Simulation summary

PW91+SOC gives α-Sn (-2% uniaxial strain along [111]) a DOS within ~0.2 eV of E_F of 0.070 states/eV per atom.

vdW-DF-cx predicts that calcite-type ScBO3 in R-3c has an electron band mass of 1.42 m_e.

r2SCAN meta-GGA predicts that HfWN2 in P-6m2 has an atomic volume of 11.0 A^3/atom.

When Rh (Fm-3m) is measured, the Poisson's ratio is 0.26 (fcc), the longitudinal speed of sound is 6190 m/s, or 6.19 km/s (fcc, 293 K), the transverse speed of sound is 3465 m/s (polycrystal, 293 K) and the Debye temperature is 480 K (low-temperature value). GGA-PBEsol predicts that cubic Rh in Fm-3m has a VRH Poisson's ratio of 0.248, a longitudinal acoustic velocity (polycrystalline average) of 6.523 km/s, a transverse elastic wave velocity in the polycrystal of 3.774 km/s and a θ_D from elastic constants of 523.4 K.